DFT results

Within r²SCAN, a-Ta2O5–TiO2–ZrO2 (29 mol% Ta2O5, 37.4 mol% TiO2, 33.5 mol% ZrO2) (remark: a learned potential made the glass) is found to have a static dielectric constant of 21.9. a-Se55Ge31Sb14 was studied in r²SCAN+D3 (remark: a learned potential made the glass), where its formation energy equals -0.153 eV/atom. Within r²SCAN+rVV10, a-SnO2-In2O3-Ga2O3 (molar ratio 60.1:23.1:16.8) (remark: a learned potential made the glass) is found to have a density of 6.440 g/cm³, a Young's modulus of 127 GPa, a mean coordination of the cations of 5.55, a mean bond length of 2.066 Å and a formation energy of -1.82 eV/atom. Within r²SCAN, Ni64Al20P16 amorphous alloy (remark: a learned potential made the glass) is found to have a density of 6.929 g/cm³, a mean coordination of 11.7, a mean bond length of 2.506 Å and a formation energy of -0.437 eV/atom. a-SiO2–Y2O3–Li2O (73.4 mol% SiO2, 17.7 mol% Y2O3, 8.9 mol% Li2O) was studied in r²SCAN with HSE06's shift (remark: a learned potential made the glass), where its calculated Tauc gap equals 6.52 eV and its refractive index at 633 nm equals 1.652. a-Hf0.82Al0.1Mg0.08O1.48N0.26 was studied in r²SCAN with HSE06's shift (remark: a learned potential made the glass), where its calculated Tauc gap equals 4.31 eV and its refractive index at 633 nm equals 2.161. amorphous C54Si36H10 at 2.649 g/cm³ was studied in r²SCAN+rVV10 (remark: a learned potential made the glass), where its Young's modulus equals 260 GPa, its mean bond length equals 1.853 Å, its formation energy equals 0.259 eV/atom and its pressure equals -4.1 GPa. Within r²SCAN, a-Se57In20Ge17Te6 (remark: a learned potential made the glass) is found to have a static dielectric constant of 14.8.